Crystal	Symmetry	Theory	Result
ScMg2Cu	I4/mmm, #139	r2SCAN	avg. Bader vol. (Sc) 14.1 Å3; avg. Bader vol. (Mg) 17.4 Å3; avg. Bader vol. (Cu) 29.3 Å3
V2Pd4Pt3	C2/m, #12	r2SCAN	avg. Bader vol. (V) 9.6 Å3; avg. Bader vol. (Pd) 15.0 Å3; avg. Bader vol. (Pt) 17.4 Å3